[r2SCAN] (101̄1) trigonal Zn₂CaOS₂ surface (space group P3m1, no. 156): surface formation energy = 0.88 J m⁻²